Simulation summary

Compound & Space group & Case & Method & Substitutional energy [eV] \\
\hline
Ti$_{6}$Pt$_{7}$Al$_{16}$ & Fm$\bar{3}$m & Ga incorporated on the Al sublattice (Ga$_{Al}$) (13-fold site), substitution level 1/16 & r²SCAN & 0.63 \\
La$_{5}$B$_{2}$N$_{4}$O$_{2}$ & P$\bar{1}$ & Cl incorporated on the O sublattice (Cl$_{O}$), substitution level 1/4 & PBEsol & 2.86 \\
AgAuS & P2$_{1}$/m & P incorporated on the S sublattice (P$_{S}$), substitution level 1/12 & r2SCAN+D3(BJ) & 1.00 \\
A15 Mo$_{3}$Sn & Pm$\bar{3}$n & Lu incorporated on the Sn sublattice (Lu$_{Sn}$), substitution level 1/8 & r²SCAN & 1.13 \\